Calculated properties

1. La2AsN (P4/mmm): r²SCAN enthalpy of formation -1.3 eV per atom
2. BiSb3Nb4O16 (P1): LDA (remark: doubtful: it includes the strain energy of another functional's geometry) enthalpy of formation -2.5 eV per atom